When K1 La1 Rb1 S1 Te3 Y1 [Pm, #6] is calculated with PBEsol, the ε(0) is 12.9. We ran PBEsol on As1 Ca1 P1 Si1 [I212121, #24] (remark: doubtful) and found that its ε(0) is 24.2. When BeZn3Te4 [P-43m] is calculated with r2SCAN+D3(BJ)-ATM, the ε(0) is 9.8. When As2 Ca2 K1 Rb1 [P4mm, #99] is calculated with PBEsol, the ε(0) is 14.0. We ran r²SCAN on vacancy-ordered double perovskite Cs2TiCl6 and found that its ε(0) is 6.0. When Be4 O3 S1 [Amm2, #38] is calculated with r2SCAN+D3(BJ), the ε(0) is 8.8. We ran r²SCAN on In2 O6 Sn1 Sr1 [R3, #146] (on the lattice of CaIn2SnO6) and found that its ε(0) is 10.7. We ran r2SCAN+D3(BJ)-ATM on C1 F1 O3 Rb1 Sr1 [P-6m2, #187] (+2% biaxial strain in the (10-10) plane, other dimensions held) and found that its ε(0) is 7.2. When Al1 Au1 Se2 [R-3m, #166] is calculated with PBEsol, the ε(0) is 11.6. We ran PBEsol on ordered Mg0.75Hg0.25O [C2/m, #12] (remark: doubtful) and found that its ε(0) is 19.8. When LiScO2 [I-42d] is calculated with PBEsol, the ε(0) is 8.1. When Cs1 La1 Se1 Te1 [R3m, #160] is calculated with r²SCAN, the ε(0) is 11.9.